DFT results

formula	symmetry	case	theory	lowest ω$_{opt}$(Γ) (< 0 if imaginary) [cm-1]
CdGaAlSSe$_3$	No. 1	(001) plane strained biaxially by +1%	SevenNet-0 (machine-learned potential)	60.35
AlN	F-43m	+2.4% shear strain between [001] and [110]	DFT-HSE06	655.4
ordered GaP$_{0.2}$As$_{0.2}$Sb$_{0.6}$	No. 160	(10$\bar{1}$0) plane strained biaxially by -0.8%	DFT-PBEsol	34.12
Zn$_3$STe$_2$	No. 164	-	DFT-PBEsol	-41.86
Ti$_4$TaV$_3$Mn$_2$	No. 38	-	PET-OMAD-S (machine-learned potential)	22.66
LiAgIn2Se3Te	P1	-	PET-MAD-S 1.6 (machine-learned potential)	38.44
Ga$_5$AlN$_6$	No. 65	(001) plane strained biaxially by +2%	DFT-PBEsol	126.5
In$_3$AlNAs$_3$	No. 8	-	DFT-r2SCAN	43.10